With r2SCAN molecular dynamics, we obtain for one impact of a neutral 25 eV N atom on clean Si(100) (p(2×2), buckled dimers) (incident at 90° to the surface plane, undeflected path 1.79 and 0.84 Å from Si atoms at the top and 1.4 Å below it, respectively, target temperature 0 K, depth increasing inward from the highest host atom) (remark: one trajectory, not a mean) a projectile KE after 0.5 fs of 25.05 eV, a projectile KE after 3.9 fs of 25.14 eV, a projectile KE after 7.3 fs of 25.49 eV, a projectile KE after 10.6 fs of 26.29 eV, a projectile KE after 13.9 fs of 27.86 eV and a projectile KE after 17.1 fs of 27.47 eV.